First-principles data

Task: estimate the r²SCAN+rVV10 result for a bilayer of GaSe-type Ga2SSe (Se-Ga-Ga-S from the bottom) on HfS2 sliding from AbC AccA to AbC BaaB stacking (bottom-up stacking notation, uppercase anions, strained into a commensurate 1×1 cell) (remark: not checked against measurements; the shear stress is rough).
Answer: interlayer shear strength (τ_max) starting from AbC AccA stacking 332 MPa

Q: What does rev-vdW-DF2 give for a parallel bilayer of BN sliding from Ab Bc to Ab Ca stacking (at +4% biaxial strain, sites lettered from the bottom, anions in capitals) (remark: not checked against measurements)?
A: The peak interlayer shear stress τ_max is 280 MPa.

Q: What does r²SCAN+rVV10 give for MoSSe bilayer on the AbA BcB-to-AbA CaC sliding path, upper layer S-Mo-Se and lower layer Se-Mo-S (bottom to top) (4 GPa pressure applied perpendicular to the layers, first letter is the lowest site, anion sites in capitals) (remark: not checked against measurements)?
A: The peak interlayer shear stress τ_max is 1127 MPa, the 2D elastic stiffness constant C11 of the monolayer is 132.2 N/m and the 2D elastic stiffness constant C12 of the monolayer is 31.5 N/m.

Task: estimate the r²SCAN+rVV10 result for WSSe bilayer on the AbA BcB-to-AbA CaC sliding path, upper layer Se-W-S and lower layer S-W-Se (bottom to top) (8 GPa pressure applied perpendicular to the layers, first letter is the lowest site, anion sites in capitals) (remark: not checked against measurements).
Answer: peak interlayer shear stress τ_max 1616 MPa, 2D elastic stiffness constant C11 of the monolayer 145.4 N/m and 2D elastic stiffness constant C12 of the monolayer 30.0 N/m